Calculated properties

Calculations on TaYN₂F₂ (space group P4̄m2) with rev-vdW-DF2 (remark: doubtful: it includes the strain energy of another functional's geometry) yield a formation energy per atom of -2.39 eV/atom. With GGA-PBE, we obtain for SnWO5 (space group I4mm) a formation energy per atom of -1.63 eV/atom. With PET-MAD-S 1.6 (machine-learned potential), we obtain for AlInTe₂ (space group R3̄m) a formation energy per atom of -0.40 eV/atom. With GGA-PBEsol, we obtain for vacancy-ordered double perovskite SnRb₂Br₆ a formation energy per atom of -1.36 eV/atom. With rev-vdW-DF2, we obtain for Si₂SbAsTe₅ (space group P3m1) (P3m1 atomic arrangement with 10% mixed pairs) a formation energy per atom of 0.05 eV/atom. With LDA+SOC, we obtain for TiTaSiGe (space group Pmm2) (remark: doubtful: it includes the strain energy of another functional's geometry) a formation energy per atom of -0.40 eV/atom. Calculations on Ni₁₂TbNa₁₆ (space group I4̄3m) with GGA-PBE yield a formation energy per atom of 0.25 eV/atom. With GGA-PBEsol, we obtain for Ga₂PN (space group P4̄m2) a formation energy per atom of -0.23 eV/atom. With r²SCAN, we obtain for AgPdAu₂ (space group F4̄3m) a formation energy per atom of -0.08 eV/atom. With GGA-PBEsol, we obtain for YCoAgB2 (space group I-4m2) a formation energy per atom of -0.13 eV/atom. With SevenNet-0 (machine-learned potential), we obtain for Ni₂PtPd (space group Pmm2) a formation energy per atom of -0.04 eV/atom. With GGA-PBEsol, we obtain for GeSi₄C₅ (space group R3m) a formation energy per atom of -0.14 eV/atom. With PBE+D3(BJ), we obtain for In₄C₂TeSe (space group R3m) a formation energy per atom of 0.44 eV/atom. With GGA-PBE, we obtain for Ag₂SbPS₄ (space group C2/m) (remark: doubtful: it includes the strain energy of another functional's geometry) a formation energy per atom of -0.01 eV/atom. With SevenNet-0+D3(BJ) (machine-learned potential), we obtain for ScB₅N₆ (space group Amm2) a formation energy per atom of -0.95 eV/atom. Calculations on KCu3VS4 (space group P-43m) with revPBE yield a formation energy per atom of -0.64 eV/atom. Calculations on Ru2NiAl3 (space group Pmmm) with r²SCAN (remark: doubtful: it includes the strain energy of another functional's geometry) yield a formation energy per atom of -0.78 eV/atom. With r²SCAN, we obtain for HfTi3Si4 (space group Pmn21) (Pmn21 order with 40% unlike pairs) a formation energy per atom of -0.80 eV/atom. Calculations on Al₅P₄As (space group I4̄m2) with GGA-PBE yield a formation energy per atom of -0.60 eV/atom. With GGA-PBEsol, we obtain for NiCo₂RuSi₈ (space group P2/m) (remark: doubtful: it includes the strain energy of another functional's geometry) a formation energy per atom of -0.49 eV/atom. With GGA-PBE, we obtain for Ni₄CoSrAs₃ (space group Cmcm) a formation energy per atom of -0.49 eV/atom. Calculations on NiCo₃GeSi₃ (space group Pm) with r²SCAN yield a formation energy per atom of -0.36 eV/atom. With r²SCAN, we obtain for BaSrHf2O6 (space group P4/mmm) (remark: doubtful: it includes the strain energy of another functional's geometry) a formation energy per atom of -3.71 eV/atom. Calculations on MoNbS₃Se (space group P3m1) with PBE+D3(BJ) yield a formation energy per atom of -0.99 eV/atom.